Simulation summary

Within optB86b-vdW on r2SCAN geometries, Na impurity in tantalum nitride (TaN) (P-62m, No. 189) (rich limits set by the pure elements or spontaneous vacancies, ignoring other compounds) (remark: the same calculation in r2SCAN missed its lab check; may not be converged with the cell's size; this route is in doubt) is found to have an equilibrium activation energy of diffusion by Ta vacancies, from its most stable site (Ta-rich) of 7.30 eV and an equilibrium activation energy of diffusion by Ta vacancies, from its most stable site (N-rich) of 4.62 eV.